With DFT-r2SCAN, we obtain for Pd at the (10-11)[1-210] symmetric tilt grain boundary in hcp Ru (one solute atom per 0.66 nm²) (remark: not checked against measurements) a free-surface segregation energy from a substitutional site in bulk Ru (negative if bound) (solute left where the cleavage finds it) of -0.97 eV.